Task: estimate the LAK result for LaPt4Pd (P6/mmm).
Answer: DOS within ~0.4 eV of EF 0.627 states/eV per atom

Q: What does rMS-RPBEl give for LaScAgGa (F-43m)?
A: The DOS within ~0.4 eV of EF is 0.857 states/eV per atom.

Q: What does DFT-HSE06 give for the point defect Pt_Al in B2 PdAl (Pm-3m) (3.7% Pt)?
A: The DOS within ~0.4 eV of EF is 0.261 states/eV per atom.

Q: What does rev-vdW-DF2 give for Sr9In3O2 (P-3m1)?
A: The DOS within ~0.4 eV of EF is 0.814 states/eV per atom.

Q: What does r2SCAN+SOC give for TiW2Al5 (P4/mmm)?
A: The DOS within ~0.4 eV of EF is 0.564 states/eV per atom.

Task: estimate the DFT-HSE06 result for Nb3B2 (P4/mbm).
Answer: DOS within ~0.4 eV of EF 0.239 states/eV per atom

Task: estimate the DFT-r2SCAN result for In substituting for Ga (5-fold site) in La2Au4ZnGa3 (P-4m2) (1 in 12).
Answer: DOS within ~0.4 eV of EF 0.531 states/eV per atom

Task: estimate the r2SCAN+D4 result for the point defect In_Ca in infinite-layer CaCuO2 (1 in 8).
Answer: DOS within ~0.4 eV of EF 0.163 states/eV per atom

Q: What does DFT-PBEsol give for Nb substituting for Cr in CrFeAs (P-62m) (1 in 9) (remark: not the ground state)?
A: The DOS within ~0.4 eV of EF is 1.015 states/eV per atom, the spin polarisation near the Fermi level is 19.57 %, the total magnetic moment per cell is 14.03 μB and the maximum spin magnetic moment on a single atom is 1.978 μB.

Q: What does DFT-PBEsol give for Sc8BiSbTe6 (Immm)?
A: The DOS within ~0.4 eV of EF is 0.638 states/eV per atom and the mixing energy relative to Sc4SbTe3 and Sc4BiTe3 in the Cmmm structure is 0.251 meV per atom.

Task: estimate the r2SCAN-L result for Zr3NbC2N2 (R-3m).
Answer: DOS within ~0.4 eV of EF 0.318 states/eV per atom

Q: What does r2SCAN+SOC give for the point defect v_Sn^0 in Y3NiGa3Sn2 (P31m) (27-atom cell)?
A: The DOS within ~0.4 eV of EF is 0.465 states/eV per atom.

Q: What does DFT-r2SCAN give for a neutral B vacancy in LaRuCoB2 (I-4m2) (25-atom cell)?
A: The DOS within ~0.4 eV of EF is 0.566 states/eV per atom.

Q: What does HISS give for the point defect As_C^0 (next to 6 Zr) in ZrNbCAs (P-3m1) (32-atom cell)?
A: The DOS within ~0.4 eV of EF is 0.209 states/eV per atom.

Task: estimate the DFT-HSE06 result for the point defect v_As^0 (site 2 of 3) in In3Al2As5 (C2/m) (30-atom cell).
Answer: DOS within ~0.4 eV of EF 0.255 states/eV per atom

Q: What does AM05 give for Hf substituting for W (site 1 of 2) in Ta2W2Mo3P7 (P3m1) (1 in 8)?
A: The DOS within ~0.4 eV of EF is 0.351 states/eV per atom.

Task: estimate the DFT-PBEsol result for a neutral Ti vacancy (next to 3 As, 3 Ga and 2 Ti) in Ti10Ga3As3 (P-62m) (48-atom cell).
Answer: DOS within ~0.4 eV of EF 0.789 states/eV per atom

Q: What does DFT-HSE06 give for the point defect Pt_Ni in Nb4NiInC2 (P-6m2) (1 in 4)?
A: The DOS within ~0.4 eV of EF is 0.355 states/eV per atom.

Q: What does r2SCAN+D3(BJ) give for Sr6Cu5AgZn6 (P-6)?
A: The DOS within ~0.4 eV of EF is 0.559 states/eV per atom.

Q: What does optB88-vdW give for the point defect Sn_Ge (site 2 of 3) in La2Pd3ZnGe4 (C222) (1 in 12)?
A: The DOS within ~0.4 eV of EF is 0.416 states/eV per atom.

Q: What does DFT-PBEsol give for the point defect Pd_Cu^0 (site 2 of 2) in YPd6Cu6 (C2/m) (26-atom cell)?
A: The DOS within ~0.4 eV of EF is 0.368 states/eV per atom.

Q: What does vdW-DF3-opt1 give for the point defect C_i^0 in RuCu5 (C2/m) (30-atom cell)?
A: The DOS within ~0.4 eV of EF is 0.475 states/eV per atom.

Q: What does DFT-PBEsol give for Se substituting for Cl in Tl2TiFCl4 (P4/mmm) (1 in 16)?
A: The DOS within ~0.4 eV of EF is 0.366 states/eV per atom, the spin polarisation near the Fermi level is 88.73 %, the total magnetic moment per cell is 3 μB and the maximum spin magnetic moment on a single atom is 0.643 μB.

Task: estimate the DFT-r2SCAN result for Ba4La4SbAs3 (Amm2).
Answer: DOS within ~0.4 eV of EF 0.898 states/eV per atom, Hill-averaged shear modulus GH 17.42 GPa, isotropic Young's modulus in the Voigt–Reuss–Hill (VRH) scheme 45.23 GPa, mixing energy relative to BaLaSb and BaLaAs in the I4/mmm structure 7.437 meV per atom, Poisson's ratio (Voigt–Reuss–Hill average) 0.298 and longitudinal sound velocity vl (polycrystalline) 3.245 km s⁻¹